DFT results

With LDA, we obtain for ordered Sc3Sn0.5Ge0.5S2 [C2/m] (remark: doubtful: it includes the strain energy of another functional's geometry) a ΔE_mix vs. P-3m1 Sc3GeS2 and P-3m1 Sc3SnS2 of 36.11 meV per atom.